First-principles data

formula  space group  case  measured  functional  remark  result
ReCu₅AgBe₃  P4mm  -  -  DFT-r2SCAN  -  ΔH$_{f}$ 0.01 eV atom⁻¹
SrBiCoTiO$_{6}$(1 1 2) surface  #99  -  -  DFT-r2SCAN  may be polar  γ$_{surf}$ 0.99 J m⁻²
PdZn$_{5}$  #189  -  -  DFT-r2SCAN  -  ΔH$_{f}$ -0.25 eV atom⁻¹
CuPd$_{4}$O$_{5}$  #84  -  -  r2SCAN+U  the magnetic order is undecided  maximum on-site magnetic moment 0.62 μ_B; saturation magnetisation μ_0M_s 0.09 T; magnitude of the spin polarization at the Fermi level 52 %; FM stabilisation energy against the most favourable competing order -1 meV per magnetic atom
orthorhombic zinc germanium dinitride  #33  -  -  G₀W₀@r2SCAN (with r2SCAN's spin-orbit coupling added)  -  computed min. direct gap (G0W0, incl. SOC) 3.40 eV; computed energy difference between the lowest direct and fundamental quasiparticle gaps (G₀W₀ including spin–orbit coupling) 0.00 eV
MgZnS2  P-4m2  temperature: 300  -  DFT-HSE06  -  κ$_{L}$,c (300 K, BTE, HSE06) 14.97 W/mK
MgZnSe$_{4}$  #14  -  -  DFT-HSE06  -  computed minimum direct energy gap 2.29 eV
Mg$_{2}$Sn$_{2}$As$_{3}$P(3 1 $\bar{1}$) surface  #5  -  -  r2SCAN+rVV10  -  γ$_{surf}$ 0.81 J m⁻²
MgBeSe$_{2}$  #156  -  -  r2SCAN+rVV10  -  V/N 19.6 Å3/atom
MgAl$_{2}$GeN$_{4}$  #121  -  -  DFT-r2SCAN  -  ΔH$_{f}$ -1.15 eV atom⁻¹
PbAs$_{2}$Po$_{4}$(1 0 $\bar{1}$) surface  #12  -  -  r2SCAN+rVV10  -  γ$_{surf}$ 0.30 J m⁻²
NaBC(0001) surface  #194  -  -  DFT-r2SCAN  may be polar  γ$_{surf}$ 1.77 J m⁻²
PbHfS3  Pnma  (101) surface  -  r2SCAN+rVV10  -  γ$_{surf}$ 0.69 J m⁻²
Mg$_{2}$ZnO$_{3}$  #139  -  -  DFT-r2SCAN  -  net spin moment 0.00 μB/atom
Ti$_{2}$WZn  #225  -  -  DFT-r2SCAN  -  V/N 15.5 Å3/atom
Sc$_{4}$GeS$_{3}$  #166  spin-orbit: if heavy  -  anisotropic Eliashberg theory in r2SCAN  -  superconducting transition temperature from anisotropic Eliashberg theory in r2SCAN, including any correction for spin-orbit coupling 2.3 K
Re$_{6}$OsIr(10$\bar{1}$1) surface  #164  -  -  DFT-r2SCAN  -  γ$_{surf}$ 3.60 J m⁻²
Ti$_{3}$NbN$_{4}$(10$\bar{1}$2) surface  #194  -  -  DFT-r2SCAN  -  γ$_{surf}$ 2.03 J m⁻²
chalcopyrite CuGaTe2  I-42d  carriers: holes  -  PBEsol, with the gap widened to HSE06's  -  electronic part of the relative permittivity after widening the bandgap to that of HSE06 10.0; static relative permittivity ε$_{r}$ with the bandgap opened to match HSE06 11.6
K$_{2}$SiS$_{4}$  #2  temperature: 300  -  DFT-r2SCAN  -  phonon thermal conductivity along the c axis at 300 K from r2SCAN Boltzmann transport calculations 0.52 W/mK
ZnGa$_{2}$SnN$_{4}$  #82  temperature: 300  -  Boltzmann equation in the hybrid HSE06  -  average κ$_{L}$ at 300 K (HSE06, BTE) 64.56 W/mK; lattice thermal conductivity along the least conductive direction at 300 K (BTE, HSE06) 64.15 W/mK; ratio of maximum to minimum directional lattice thermal conductivity at 300 K from the Boltzmann transport equation with HSE06 1.02; mode-averaged relative phonon linewidth ⟨Γ/ω⟩ (HSE06 + BTE, 300 K) 0.32 %; wave-like tunneling fraction of κ$_{L}$ at 300 K from the Boltzmann transport equation with HSE06 0.13 %
CdIn$_{2}$PbP$_{4}$  #82  -  -  DFT-HSE06  -  computed minimum direct energy gap 0.54 eV
CoGa$_{2}$  #225  -  -  r2SCAN, for the best-conducting or the mean polarisation  above a zero of ε1 at 2.72 eV that is too damped to count  lowest plasmon energy for the most conductive or the average polarisation 16.12 eV
LuHfPt$_{2}$Sn$_{2}$  #122  -  -  DFT-r2SCAN  -  mass density 12.23 g/cm³; signed distance to the hull of all other phases (positive above) 14 meV/atom; cohesive energy 5.86 eV atom⁻¹; density of states at the Fermi level 0.63 per eV per atom
YAl  #63  -  -  DFT-r2SCAN  -  v$_{F}$ (rms) 4.75 10⁵ m/s; intraband plasma frequency for a-axis polarisation 4.73 eV; intraband plasma frequency for b-axis polarisation 2.92 eV; ω$_{p}$,c 3.73 eV
half-Heusler MgCuSn  -  -  -  DFT-r2SCAN  -  compression modulus 73 GPa
Ti$_{4}$GeN$_{2}$  #63  -  -  DFT-r2SCAN  -  compression modulus 201 GPa
pyrochlore samarium zirconate  -  -  density = 6490 kg/m³  DFT-r2SCAN  -  mass density 6.60 g/cm³
cristobalite-like GeSe2  I-42d  gap: HSE06, wavelength: 589, thickness: 500  -  r2SCAN+rVV10  -  computed Kane energy parameter of the lowest vertical band-to-band transition 2.70 eV
RaInO3  Pm-3m  -  -  DFT-r2SCAN  -  shear modulus 40 GPa; E-modulus 106 GPa
Ge$_{3}$N$_{4}$ (trigermanium tetranitride)  #31  -  -  DFT-HSE06  -  computed E$_{gap}$ 3.10 eV
Ho$_{3}$O$_{3}$(AsO$_{4}$)  #12  temperature: 300  -  Boltzmann equation in r2SCAN  -  average frequency-normalised phonon broadening at 300 K at the r2SCAN level 1.9 %; relative coherence contribution to the lattice thermal conductivity at 300 K (BTE, r2SCAN) 15.50 %